Calculated properties

ordered Sn₀.₅Si₀.₅O₂ (I4̄m2) was studied in r2SCAN, where its mean electron effective mass equals 0.33 m_e.

ordered CaMgTa₀.₅Nb₀.₅N₃ (P1) (superlattice, 2/2 stacking) was studied in PBEsol, where its mean electron effective mass equals 0.57 m_e.